Simulation summary

Q: What does rev-vdW-DF2//r²SCAN+rVV10 give for the vacancy left by removing a top Cu atom (originally bonded to 3 Br) and 1 Br on (110) facet of CuBr (A = 1.78 nm² per surface cell) (remark: not checked against measurements; the whole slab distorted, so it may not be the real surface)?
A: The change in energy once the other metal atoms can change sites is -0.09 eV.

Q: What does RPBE//r²SCAN+rVV10 give for the vacancy left by removing a top Co atom (originally bonded to 5 F) and 2 F on (110) facet of CoF<sub>2</sub> (A = 1.25 nm² per surface cell) (remark: not checked against measurements; its electronic state is in doubt)?
A: The change in energy once the other metal atoms can change sites is -0.29 eV.